- silver oxide (Ag4O3) (space group I4_1/amd): r2SCAN+D3(BJ)-ATM atomic volume 16 A^3/atom